First-principles data

Task: estimate the DFT (PBEsol) result for monoclinic BiScK2Te4 in P2/m (remark: doubtful).
Answer: direction-averaged hole mass mh (harmonic mean) 0.439 m0

Task: estimate the LAK result for cubic GaOsNbSr in F-43m.
Answer: direction-averaged hole mass mh (harmonic mean) 0.548 m0

Task: estimate the DFT (r2SCAN) result for rhombohedral SrBaS2O6 in R-3 (remark: doubtful: two programs disagree under PBEsol).
Answer: direction-averaged hole mass mh (harmonic mean) 4.457 m0

Q: What does BLYP give for trigonal LuBaO6I in P312 (remark: doubtful)?
A: The direction-averaged hole mass mh (harmonic mean) is 5.834 m0.